Simulation summary

Compound & Method & Remark & Result \\
\hline
intergranular diffusion of Cu along the Σ9 (221)[1-10] symmetric tilt boundary in fcc Al & r2SCAN & this method missed its lab check & diffusion activation energy along [1-10], including any defect formation 0.57 eV; diffusion activation energy along [11-4], including any defect formation 1.28 eV; activation energy difference relative to bulk diffusion, along the easiest direction -0.81 eV; Qgb,min − Q_bulk + E_seg -1.16 eV \\
Mn diffusion in fcc Cu along the Σ3 (111) symmetric tilt grain boundary with tilt axis [1-10] & PBEsol & the same calculation in r2SCAN missed its lab check & diffusion activation energy along [1-10], including any defect formation 2.02 eV; diffusion activation energy along [11-2], including any defect formation 2.02 eV; activation energy difference relative to bulk diffusion, along the easiest direction -0.01 eV; Qgb,min − Q_bulk + E_seg 0.01 eV \\
O diffusion along the (11-21)[1-100] symmetric tilt grain boundary in hcp Ru & RPBE & the same calculation in r2SCAN missed its lab check & diffusion activation energy along [1-100], including any defect formation 0.88 eV; diffusion activation energy along [11-2-6], including any defect formation 0.88 eV; activation energy difference relative to bulk diffusion, along the easiest direction -0.10 eV; Qgb,min − Q_bulk + E_seg -0.67 eV \\
C diffusion along the Σ7 (321)[-111] symmetric tilt grain boundary in fcc Rh & r2SCAN & this method missed its lab check & diffusion activation energy along [-111], including any defect formation 0.60 eV; diffusion activation energy along [1-45], including any defect formation 0.86 eV; activation energy difference relative to bulk diffusion, along the easiest direction -1.01 eV; Qgb,min − Q_bulk + E_seg -1.46 eV \\
Mo self-diffusion along the Σ5 (210)[001] symmetric tilt grain boundary in bcc Mo & RPBE & the same calculation in r2SCAN missed its lab check; may depend on the cell's width & diffusion activation energy along [001], including any defect formation 0.75 eV; diffusion activation energy along [1-20], including any defect formation 2.05 eV; activation energy difference relative to bulk diffusion, along the easiest direction -3.20 eV \\